First-principles data

Compound, Symmetry, Case, Method, Remark, Result
hafnium titanium platinum selenide (HfTiPtSe₆), P3m1, -, rVV10, -, bulk modulus 41 GPa
ordered SrS₀.₈Se₀.₂, C2/m, -, PET-OMat-S (machine-learned potential), without LO-TO splitting, highest zone-center phonon 230 cm⁻¹
indium aluminum nitride (InAl₆N₇), R3m, "+1% [0001] uniaxial strain, lateral dimensions fixed", r2SCAN+D3(BJ), -, "energy relative to the unstrained cell 1.539 meV/atom; uniaxial stress, positive in tension 4.456 GPa"
PbBrI, R-3m, +1% biaxial strain in the (0001) plane, r2SCAN+D3(BJ), -, "energy relative to the unstrained cell 0.667 meV/atom; mean in-plane stress, positive in tension 0.269 GPa"